## non-crystalline In–Ga–Zn oxide with [In]:[Ga]:[Zn] = 2:1:3, Zn atom (bonded to 4 O; 3.26 Å from the defect) at interstitial H (charge +1; as a hydroxyl; nearest metals Zn at 2.4 Å, Ga at 2.4 Å, In at 2.4 Å, Zn at 2.6 Å and In at 2.7 Å)
DFT (r2SCAN) results
remark: such values missed their lab check; a learned potential made the glass; includes a lasting rearrangement of the glass
quadrupole coupling C_Q of ⁶⁷Zn: 9.6 MHz
field-gradient asymmetry η: 0.80

## amorphous In-Zn oxide (In:Zn = 1:2), Zn atom (bonded to 4 O; 4.00 Å from the defect) at interstitial H (charge -1; as H on metal; nearest metals Zn at 1.6 Å, In at 2.2 Å, Zn at 2.4 Å, Zn at 3.1 Å and In at 3.3 Å)
LAK on r²SCAN geometries results
remark: such values missed their lab check; a learned potential made the glass; usually not the lowest form at this charge
quadrupole coupling C_Q of ⁶⁷Zn: -14.7 MHz

## amorphous oxide of Ga and Zn in the atomic ratio 1:2, Zn atom (bonded to 5 O; 2.76 Å from the defect) at interstitial H (charge -1; as a hydroxyl; nearest metals Ga at 2.5 Å, Zn at 2.6 Å, Zn at 2.7 Å, Zn at 2.8 Å and Ga at 2.8 Å)
DFT (r2SCAN) results
remark: such values missed their lab check; a learned potential made the glass; metals trap two of the electrons, and in HSE06 such forms are almost never as stable as charge +1; the sign means little, as η is near 1
quadrupole coupling C_Q of ⁶⁷Zn: 19.0 MHz
field-gradient asymmetry η: 0.95

## amorphous oxide of Ga and Zn in the atomic ratio 1:5, Zn atom (bonded to 5 O; 3.12 Å from the defect) at an O vacancy (charge 0; the missing O was bonded to 4 Zn; nearest metals Zn at 1.6 Å, Zn at 1.7 Å, Zn at 1.9 Å, Zn at 2.4 Å and Zn at 3.1 Å)
HSE06 on r²SCAN geometries results
remark: such values missed their lab check; a learned potential made the glass
quadrupole coupling C_Q of ⁶⁷Zn: -15.3 MHz

## amorphous oxide of In and Zn in the atomic ratio 1:5, Zn atom (bonded to 4 O; 2.22 Å from the defect) at an O vacancy (charge +2; the missing O was bonded to 2 In and 2 Zn; nearest metals In at 2.2 Å, Zn at 2.2 Å, In at 2.4 Å, Zn at 2.5 Å and Zn at 3.2 Å)
HSE06 on r²SCAN geometries results
remark: such values missed their lab check; a learned potential made the glass; the structure isn't a minimum in HSE06
quadrupole coupling C_Q of ⁶⁷Zn: 32.6 MHz

## amorphous oxide of Ga and Zn in the atomic ratio 1:1, Zn atom (bonded to 4 O; to 5 O without the defect; 3.79 Å from the defect) at an O vacancy (charge +2; the missing O was bonded to 1 Ga and 2 Zn; nearest metals Zn at 1.9 Å, Ga at 2.4 Å, Zn at 2.4 Å, Ga at 2.7 Å and Zn at 2.8 Å)
DFT (r2SCAN) results
remark: such values missed their lab check; a learned potential made the glass
quadrupole coupling C_Q of ⁶⁷Zn: 38.0 MHz
field-gradient asymmetry η: 0.64

## amorphous oxide of In and Zn in the atomic ratio 1:3, Zn atom (bonded to 5 O; 3.93 Å from the defect) at interstitial H (charge +1; as a hydroxyl; nearest metals Zn at 2.2 Å, Zn at 2.3 Å, Zn at 2.5 Å, Zn at 2.7 Å and Zn at 2.7 Å)
LAK on r²SCAN geometries results
remark: such values missed their lab check; a learned potential made the glass
quadrupole coupling C_Q of ⁶⁷Zn: -7.6 MHz

## amorphous In-Ga-Zn oxide (In:Ga:Zn = 1:3:6), Zn atom (bonded to 4 O; 3.52 Å from the defect) at an O vacancy holding one H (charge +1; as H on metal; the missing O was bonded to 1 Ga and 3 Zn; nearest metals Zn at 1.7 Å, Zn at 2.1 Å, Ga at 2.7 Å, Zn at 2.7 Å and Ga at 3.5 Å)
DFT (r2SCAN) results
remark: such values missed their lab check; a learned potential made the glass
quadrupole coupling C_Q of ⁶⁷Zn: 19.9 MHz
field-gradient asymmetry η: 0.79